Calculated properties

We ran GGA-PBEsol on Y₂ScAlO₆ (R-3) and found that its reciprocal of the direction-averaged inverse hole effective mass is 0.974 m_e, its VRH shear modulus G is 79.84 GPa, its Hill Young's modulus EH is 204.5 GPa, its elastic stiffness constant C11 is 337.6 GPa and its elastic stiffness constant C12 is 139.1 GPa.
In the lab, GeTe (R3m) shows a hole mass of 0.3 m_e (2e+20 carriers per cm³, density-of-states). We ran GGA-PBEsol on rhombohedral GeTe ((11-20) biaxial strain, ε = -0.8%) (remark: doubtful: the gap is so narrow that the bands may be inverted) and found that its reciprocal of the direction-averaged inverse hole effective mass is 0.123 m_e.